According to ωB97X-D3(BJ), gaseous Zr(CH2Ph)Cl3 (name: (benzyl)trichlorozirconium) has a largest angle subtended at Zr by two Cl atoms of 112 deg.

According to HSE06 on r2SCAN geometries, an In atom (bonded to 5 O at 2.05 to 2.23 Å) in amorphous In2O3 (defect-free, quenched sample 3) (remark: such values missed their lab check, which had only other elements; a learned potential made the glass) has a C_Q (e²qQ/h) of ¹¹⁵In of 127 MHz.

At the r2SCAN meta-GGA level, an O atom (bonded to 3 Ga at 1.86 to 1.89 Å) in amorphous InGaZnO_x (In/Ga/Zn molar ratio 1/3/2) (no defects, quench #1) (remark: such values missed their lab check; a learned potential made the glass) shows a nuclear quadrupole coupling constant C_Q of ¹⁷O of 5.63 MHz and an electric-field-gradient (EFG) asymmetry η of 0.42.

According to dielectric-dependent range-separated hybrid r2SCAN, Co_Pd in free-standing monolayer penta-PdSe2 (remark: such values missed their lab check) has a (+/0) charge transition level above the VBM of 0.21 eV, a (+/0) charge transition level below the CBM of 2.60 eV, a (+1/0) transition level referenced to vacuum of -6.09 eV, a (0/-) charge transition level above the VBM of 2.54 eV, a (0/-) charge transition level below the CBM of 0.27 eV and a (0/-1) transition level referenced to vacuum of -3.76 eV.

At the r2SCAN meta-GGA level, hydrogen interstitial defect in amorphous In-Ga-Zn oxide of metal composition In:Ga:Zn = 1:3:6 (q = -1, O–H group with O–Zn = 1.95, 2.00, 2.33 Å and H···O = 2.01 Å to the next O) (remark: a learned potential made the glass; this method's wavenumbers just missed their lab check) shows an O-H stretching mode frequency (harmonic) of 3521 1/cm, an interatomic distance of the O–H bond of 0.976 Å and a QTAIM charge of H of 0.59 e.

At the detailed balance with unit sticking on RPBE//rev-vdW-DF2 level, CH2CHCCH on Rh(211) (remark: the same calculation in rev-vdW-DF2 missed its lab check on binding energies) shows a log10(k_des/s⁻¹) at 200 °C of -6.6, a log10(k_des/s⁻¹) at 300 °C of -2.1 and a log10(k_des/s⁻¹) at 400 °C of 1.1.

According to PBEsol on rescaled r2SCAN geometries, a free-standing 1.13 nm thick (11-20) film of MoP [P-6m2] (7 atomic layers, 300 K, current along [1-100]) (remark: not checked against measurements; functionals differ widely on its moments; very sensitive to the Fermi level) has a Sharvin conductance per unit width with E_F shifted by -0.2 eV of 6.04 G₀/nm, a Sharvin conductance per unit width with E_F shifted by -0.1 eV of 4.66 G₀/nm, a Sharvin conductance per unit width with E_F shifted by +0.1 eV of 5.22 G₀/nm and a Sharvin conductance per unit width with E_F shifted by +0.2 eV of 5.83 G₀/nm.

At the rev-vdW-DF2 level, H2 adsorbed on Ru(0001) precovered with 1.3 chd per nm² (1.59 nm² cell, chd: 1,3-cyclohexadiene) (remark: the search may have missed a lower arrangement of the layer) shows a total net Bader charge summed over the adsorbate atoms of -0.08 e, an adsorption-induced work function change of -0.11 eV and a largest harmonic frequency of the adsorbed species of 2172 1/cm.

According to HSE06 hybrid DFT, V_O–H complex near the a-HfO2/a-SiO2 interface (in the amorphous HfO2, 1.2 Å away from interface 1) (remark: one site in one model; shallow levels aren't counted; the passivant doesn't stay bonded at the defect; includes a wider rearrangement of the stack; its rebonding leaves an atom further out short of a bond; its depth differs with its charge) has a lowest-formation-energy charge state with the Fermi level at the valence band edge of amorphous HfO2 of 3 e and a stable defect charge for the Fermi level at the bottom of the conduction band of amorphous HfO2 of -1 e.

According to scalar-relativistic ωB97M-V, a two-atom system of uncharged N and Sc in free space (spin treatment: unrestricted, state: lowest found) (remark: the basis may hold a barely bound electron too tightly; unlike r2SCAN's) has an excess of α over β electrons at an interatomic distance of 0.5 Å of 2.

According to B2GP-PLYP-D3(BJ)//ωB97X-D3(BJ), the gas-phase dissociative electron attachment e⁻ + MoO2Cl2(AsH3) → MoO2Cl2⁻ + AsH3 (remark: not checked against measurements) has a thermochemical threshold at 0 K of -2.15 eV.

According to LDA on r2SCAN+rVV10 geometries, a freestanding (111)-oriented monoclinic HfO2 (P21/c) thin film with a thickness of 10 cation layers (uncovered surfaces) (remark: not checked against measurements) has an E_surf (mean of both faces) of 1.64 J m-2, an E_rel (reference: bulk monoclinic P21/c) of 249.1 meV per cation and an absolute value of the vacuum-level discontinuity across the film of 0.00 eV.

At the r2SCAN+rVV10 on rescaled r2SCAN geometries level, boron trapped by the carbon vacancy in TiC [Fm-3m, No. 225] (remark: not checked against measurements) shows a log10 of the vacancy concentration per host atom required to trap 50% of the B at 100 °C of -21.5, a log10 of the vacancy concentration per host atom required to trap 50% of the B at 400 °C of -11.9 and a log10 of the vacancy concentration per host atom required to trap 50% of the B at 800 °C of -7.5.

According to scalar-relativistic r2SCAN, an isolated pair of neutral Cl and Ar atoms (lowest electronic state found, positive if the Ar end is positive) has a μ at 1.6 Å separation of 1.35 D, a μ at 1.8 Å separation of 1.93 D, a μ at 2 Å separation of 1.93 D, a μ at 2.2 Å separation of 1.71 D, a μ at 2.4 Å separation of 1.38 D and a μ at 2.6 Å separation of 1.05 D.

At the r2SCAN meta-GGA level, an extra Ru atom in organosilicate glass (SiCOH) with CH2 as a quarter of its bridges (charge +3, mean over cells' lowest sites) (remark: this method missed its lab check; the glass is a bond-switching model; an electronic state is unsure) shows a d_min(Ru–X), X = any neighbouring atom of 1.99 Å.

At the rev-vdW-DF2 on r2SCAN+rVV10 geometries level, one HF molecule in amorphous phase of Si4O5N2 (most stable location in one simulation box, center-to-nearest-atom distance in undisturbed glass: 2.69 Å, shortest contact: H···N 1.73 Å) (remark: not checked against measurements; a learned potential made the glass; for the intact gas, which may also react with the glass) shows an insertion energy (from the gas phase, negative when bound) of -0.51 eV.

According to r2SCAN-D4//ωB97X-D3(BJ), the gas-phase dissociation In(SiMe3)Cl2 → InCl2 + SiMe3 (remark: not checked against measurements) has a dissociation energy at 0 K of 2.64 eV.

At the DFT-LDA level, wurtzite GaN with Zn on 6.25% of the cation sites and compensating vacancies on 2.08% of the N sites (stress-free, Ga45Zn3N47 SQS supercell, one configuration) (remark: not checked against measurements) shows a static dielectric constant in the c-plane, strain-clamped of 10.07 and a static dielectric constant along c at fixed strain of 10.91.

At the optB88-vdW on rev-vdW-DF2 geometries level, an ordered monolayer of the phosphonic acid C6H6F9O3P (R-PO(OH)2 → RPO3H* + ½ H2, R = 1H,1H,2H,2H-perfluorohexyl) on bare Mo(110) substrate (remark: not checked against measurements; a small difference, which magnifies errors) shows an incremental reaction energy per added molecule (2.38 → 2.86 nm⁻², negative if exothermic) of -3.4 eV and an incremental reaction energy per added molecule (2.86 → 3.58 nm⁻², negative if exothermic) of -3.6 eV.

At the DFT (PBEsol) level, the RP-type layered perovskite Sr2ZrO4 ((001) film coherently strained by 0% in plane, P42/ncm, undistorted RP cell frame with a ≤ b) (remark: not checked against measurements) shows a cell length a of 4.139 Å, a lattice parameter b of 4.139 Å, a c of 12.416 Å, a volume per f.u. of 106.38 Å3 and a mean interoctahedral B–X–B bond angle of 169.5 deg.

At the r2SCAN meta-GGA level, a Ga atom (with a share of the trapped electrons; neighbours O at 1.92, 1.93 and 1.96 Å; nearest metal Zn at 2.49 Å; 1.6 Å from the defect) at an O vacancy holding one H (charge -1; as H on metal; the missing O was bonded to 2 Ga and 1 Zn; nearest metals Ga at 1.6 Å, Zn at 1.6 Å, Ga at 1.9 Å, Zn at 3.6 Å and Ga at 3.8 Å) in amorphous InGaZnO4 (remark: not checked against measurements; a learned potential made the glass; metals trap two of the electrons, and in HSE06 such forms are almost never as stable as charge +1; includes a lasting rearrangement of the glass; without the cell's charged background, about 0.2 eV higher per unit of positive charge; with the core hole its sign may differ) shows a Ga 1s binding energy shift in the initial-state approximation, relative to the Ga mean in the pristine film of 0.01 eV and an initial-state Ga 1s core-level binding energy shift relative to the same atom in the defect-free structure of -0.10 eV.

According to HSE06 on r2SCAN geometries, an In atom (neighbours O at 2.10, 2.15, 2.16, 2.16 and 2.19 Å; nearest metal In at 2.93 Å; 2.15 Å from the defect) at an O vacancy (charge +1; the missing O was bonded to 4 In; nearest metals In at 1.9 Å, In at 2.1 Å, In at 2.4 Å, In at 2.9 Å and In at 3.7 Å) in amorphous In-Zn oxide (In:Zn = 5:1) (remark: a learned potential made the glass; it may ionize in a larger cell; this form is never the stable one in HSE06) has a s-projected atomic spin population (PAW sphere) of 0.020 electrons, a p-electron spin moment of the atom within its PAW sphere of 0.019 electrons and a l = 2 spin population in the atom's PAW augmentation sphere of 0.009 electrons.

According to r2SCAN ΔSCF, N on S's site next to P on S's site in 2H-MoS2 [P63/mmc] (2H polytype, at the measured lattice, charge 0, atom: Mo with 1 N at 2.00 Å, 4 S at 2.37 to 2.39 Å and 1 P at 2.42 Å, 2.0 Å from the defect) (remark: such values missed their lab check, which had only other elements) has a Mo 3d core-level shift (CLS) referenced to the ideal bulk crystal of -0.13 eV, an initial-state contribution to the Mo 3d core-level shift relative to the perfect crystal of -0.11 eV and a final-state term of the Mo 3d CLS (referenced to the defect-free bulk) of -0.02 eV.

At the ωB97X-D3(BJ) level, gaseous IrFCl3⁺ (singlet, cation of: trichlorofluoroiridium) shows a zero-point vibrational energy (ZPVE) of 0.165 eV, a lowest harmonic wavenumber ν̃_min of 81 1/cm and a highest ν_harm of 746 1/cm.

At the ωB97X-D3(BJ) level, gaseous LaCl2(SH) (name: dichloro(sulfanyl)lanthanum) shows a distance from the lanthanum centre to a ligand chlorine atom of 2.600 Å, a distance between La and S of 2.677 Å, an angle between two La–Cl bonds of 124 deg, a smallest angle between La–Cl and La–S bonds at the same La atom of 116 deg and a widest angle at lanthanum between La–Cl and La–S bonds of 119 deg.

At the ωB97X-V level, the product complex of the gas-phase ligand exchange MoO2(acac)2 + AlH3 → MoH(O)2(acac) + AlH2(acac) (singlet; acac: acetylacetonate) shows an overall charge on the first reactant's atoms by Hirshfeld (stockholder) partitioning of 0.05 e.

At the HSE06 hybrid DFT level, substitutional In on the Ga site in monoclinic Ga2O3 (oct. Ga site, charge state 0) shows a d(In–O) for the 3 closest O atoms of 2.09 Å, a harmonic indium–oxygen stretch constant for the 3 closest oxygen atoms of 8.7 eV/Å², a distance between In and its 4th closest O neighbour of 2.16 Å, a k_stretch(In–O) for the 4th nearest O of 5.8 eV/Å², an interatomic distance r between In and its 5th–6th closest O atoms of 2.19 Å and an In–O stretching force constant for the 5th to 6th nearest O atoms of 4.3 eV/Å².

At the transition-state theory on ωB97M(2)//PBE0-D3(BJ) level, the gas-phase reaction Ru(EtCp)Me(CO)2 + H2 → RuHMe(CO)2 + EtCpH (remark: not checked against measurements; the saddle lies below the separated products; far from the other functionals; oxidative addition wasn't searched) shows a common logarithm of the pseudo-unimolecular rate constant in s⁻¹ at 200 °C with the co-reactant at 100 Pa of -23.1, a common logarithm of the pseudo-unimolecular rate constant in s⁻¹ at 300 °C with the co-reactant at 100 Pa of -18.4 and a common logarithm of the pseudo-unimolecular rate constant in s⁻¹ at 400 °C with the co-reactant at 100 Pa of -15.1.

At the PBE0-D3(BJ)/SMD//B3LYP-D4 level, SiF3–CH3 + F⁻(aq) (Si–C cleavage, low-k OSG cluster model) (2 additional explicit water molecules, 1 M etchant, associative pathway, not the lowest path found) (remark: this method missed its lab check; rough, as a constrained structure stands in for a saddle) shows a Gibbs free energy barrier at 25 °C (largest rise from the reactants or any preceding minimum) of 127.0 kJ/mol.

According to CCSD(T)//ωB97X-D3(BJ), the gas-phase ion-pair formation e⁻ + BMeI2 → BMeI⁺ + I⁻ + e⁻ (remark: not checked against measurements) has a thermochemical threshold at 0 K of 7.02 eV.

According to r2SCAN+rVV10, CoCp(CO)2 adsorbed on amorphous SiO2 with 4.1 OH per nm² (coverage 0.69 per nm², intact) (remark: one small patch, and a learned potential made the glass; the surface is metastable, as it has a lower form) has a shortest donor-H-to-acceptor distance in O-H···O hydrogen bonds from the surface of 2.02 Å, a largest change in Co-C bond length on adsorption of 0.052 Å and a largest Δr(C–C) upon adsorption of 0.036 Å.

According to HSE06 hybrid DFT, a vacancy of O in Si2N2O [Cmc21] (charge -1, spin 1/2, about C1 symmetry, nucleus: N with 3 Si at 1.71 to 1.83 Å, 3.52 Å from the atom with the most spin) has a ¹⁴N HFC principal value A_ii (lowest in magnitude) of 29.9 MHz, an intermediate-magnitude principal value of the ¹⁴N hyperfine tensor of 30.1 MHz, a principal ¹⁴N hyperfine coupling constant of largest magnitude of 34.1 MHz and a core contribution to A_iso(¹⁴N) of -0.72 MHz.